Within MACE-MPA-0 (machine-learned potential), Fe2RhCo (Fm-3m, No. 225) is found to have a volume of 12.7 A^3/atom.